First-principles data

When CaO:Be (rock salt, 2 Be_Ca in 16 f.u.) (one quasi-random cell, stress-free, space group P-1) is calculated with r2SCAN+rVV10 (remark: not checked against measurements), the average Be–ligand bond length is 1.603 Å, the shortest Be–ligand distance is 1.581 Å, the effective CN of Be atoms is 3, the greatest distance of any Be atom from its ideal site is 1.12 Å, the average Ca–ligand bond length is 2.368 Å and the shortest Ca–ligand distance is 2.218 Å.

We ran PBEsol on r2SCAN geometries on Cd impurity in zirconium boride in P6/mmm (rich limits set by the pure elements or spontaneous vacancies, ignoring other compounds) (remark: not checked against measurements; may not be converged with the cell's size; this route is in doubt) and found that its activation energy for interstitial diffusion at equilibrium under Zr-rich conditions, referenced to the most stable site is 10.81 eV and its activation energy for interstitial diffusion at equilibrium under B-rich conditions, referenced to the most stable site is 13.02 eV.